Calculations on a single Zn adatom on bare NiSi(010), in the setting Pnma, whose b is the shortest axis with transition-state theory on RPBE with r2SCAN+rVV10's prefactor (remark: the same calculation in r2SCAN+rVV10 missed its lab check on barriers; probably depends on the cell's size; the thin slab distorts; the surface is metastable, as it has a lower form) yield a hopping rate per path in the second easiest direction at 25 °C of 0.017 s⁻¹, a hopping rate per path in the second easiest direction at 100 °C of 13 s⁻¹, a hopping rate per path in the second easiest direction at 250 °C of 25000 s⁻¹ and a hopping rate per path in the second easiest direction at 400 °C of 1.6e+06 s⁻¹.
Calculations on the ligand transfer F* + Hacac → acac* + HF, which hands acac to a top Si atom (originally bonded to 3 N and 1 F) on β-Si3N4(0001) with 6.0 F and 6.0 NH per nm² (1.50 nm² cell) with r2SCAN+rVV10 yield a Bader charge of the reacting Si atom at the transition state of 3.25 e, a Bader charge of the reacting F atom at the transition state of -0.80 e and a Bader charge of the reacting H atom at the transition state of 0.69 e.
Calculations on the band of the Si-O stretch of OH bonded to Si (mixed with the bend of OH bonded to Si; motion of the slab's own bonds; 6 modes per cell) at the reacting site before the step O-H* + SiMe3(OMe) → O-SiMe2(OMe)* + CH4 on (101)-oriented alpha-cristobalite SiO2 with 4.9 Q3 Si-OH surface sites per nm² (cell covering 1.6 square nanometres) with rev-vdW-DF2 (remark: such values missed their lab check in r2SCAN+rVV10) yield an intensity-weighted band center in the harmonic approximation of 894 cm^-1.
Calculations on interstitial oxygen close to the interface between SiO2 and GaN(1-100) (host: amorphous SiO2, depth from interface 1: 0.7 Å, coordination at charge +2: 2 Ga + 1 Si, at charge -2: 1 Ga + 1 Si) with HISS (remark: one site in one model; a metastable level in HSE06; the same calculation in HSE06 missed its lab check) yield a thermodynamic charge-state transition energy (0/-1) from the valence band top of GaN of 3.56 eV and a thermodynamic charge-state transition energy (-1/-2) from the valence band top of GaN of 3.53 eV.
Calculations on a ferroelectric Pca2_1 Hf0.5Zr0.5O2(001) film sandwiched between Ta-terminated TaN(111) electrodes under short-circuit conditions (8 cation planes thick, ordered alloy, rock-salt TaN strained to fit the film, abrupt single-domain model, polarization counted from cubic fluorite, with 1 O removed for each outermost cation at its top interface, polarized away from the top interface) with RPBE on r2SCAN+rVV10 geometries (remark: not checked against measurements; an electrode reconstructed in the reference capacitor; includes any change in the interface's reconstruction) yield an uncorrected reaction energy for oxygen loss from the stoichiometric interface, referred to O2 at 0 K of 4.29 eV per O removed.
With r²SCAN, we obtain for a Ga atom (neighbours O at 1.83, 1.84, 1.88 and 1.95 Å; nearest metal Zn at 3.08 Å; 2.71 Å from the defect) at an O vacancy (charge +2; the missing O was bonded to 2 Ga and 1 Zn; nearest metals Ga at 1.9 Å, Zn at 2.0 Å, Ga at 2.7 Å, Ga at 3.3 Å and Zn at 3.4 Å) in gallium zinc oxide (amorphous, 1 Ga per 1 Zn) (remark: not checked against measurements; a learned potential made the glass; without the cell's charged background, about 0.2 eV higher per unit of positive charge; with the core hole its sign may differ) a Ga 1s XPS binding energy shift (initial-state approximation) referenced to the mean of all Ga sites in the defect-free film of 0.70 eV and a defect-induced initial-state shift in the Ga 1s binding energy of the same atom of 0.99 eV.
Calculations on Li_i at the 90° C-core Shockley partial in the basal plane of silicon carbide (SiC) (P63mc) (4H polytype, Burgers vector 1/3⟨1-100⟩, line along ⟨11-20⟩, glide plane (0001), core structure: glide set, with the single-period reconstruction, one defect per 12.3 Å of line) with dielectric-dependent r2SCAN hybrid on r2SCAN geometries (remark: the same calculation in r2SCAN missed its lab check in Si; the clean core has a lower form, which was corrected for) yield a segregation energy to the dislocation for charge state +1, sign chosen so that positive means attraction of 0.85 eV.
With r2SCAN molecular dynamics, we obtain for the recoil ejection of I from the surface of Si(111), with one H on each top Si atom, then modified (H replaced by I: 0.9 per nm²) (kick along the outward normal to the I atom, which has 1 I-Si bond to the surface and is outermost, 1.15 nm² cell at 0 K, one trajectory after a recoil of 4.247 eV) a potential energy gained by the system at time 20.59 fs of 0.60 eV, a potential energy gained by the system at time 44.79 fs of 1.47 eV, a potential energy gained by the system at time 73.39 fs of 2.42 eV, a potential energy gained by the system at time 108.59 fs of 3.24 eV and a potential energy gained by the system at time 156.99 fs of 3.26 eV.
With ωB97M-V//r2SCAN+rVV10, we obtain for the ligand transfer F* + Htfac → tfac* + HF (tfac = trifluoroacetylacetonate), which hands tfac to a top Hf atom (originally bonded to 5 F and 3 O) on fluorinated monoclinic HfO2(-111), with 18.3 F per nm² (1.31 nm² cell) (remark: r2SCAN+rVV10 missed its lab check on barriers; includes a rearrangement after desorption; the barrier may be largely the molecule's release from another site; the starting site has a lower form; the surface is metastable, as it has a lower form) an overall barrier height with desorption, max(E_j − E_i) for state j after state i of 1.54 eV.
With rev-vdW-DF2//r2SCAN+rVV10, we obtain for the reaction Al(tfac)2* + F* → AlF(tfac)2(g) (tfac = trifluoroacetylacetonate) at the added Al atom (originally bonded to 5 F) on α-AlF3(01-12) with an added AlF3 monomer (simulation cell with a 1.92 nm² cross-section parallel to the surface) (remark: not checked against measurements) an energy to desorb the etch product of 3.20 eV.
Calculations on diffusion of the Al self-interstitial along the (112)[1-10] symmetric tilt grain boundary in θ-CuAl2 with GGA-PBEsol (remark: not checked against measurements; the defect's lowest form includes an antisite, and might come apart; a path might leave an antisite behind; may depend on the cell's width) yield a migration energy barrier in the [11-1] direction of 1.07 eV, a lowest activation energy for migration along the boundary minus that in the bulk of 0.20 eV and a migration barrier in the easiest direction minus the bulk's, plus the segregation energy of -0.90 eV.
With DD-PBE0 on HSE06 geometries, we obtain for a Zn–As defect pair (Zn(Ga)–As(N)) in wurtzite gallium nitride (charge 0, spin 1/2, about Cs symmetry, nucleus: Ga with 3 N at 1.92 to 1.94 Å and 1 As at 2.28 Å, 2.28 Å from the atom with the most spin, mean of 2 alike) (remark: the isotropic part lacks core polarization) a ⁶⁹Ga isotropic hyperfine coupling of -38.6 MHz and an axial hyperfine coupling constant b of ⁶⁹Ga (with A∥ = a + 2b) of 3.95 MHz.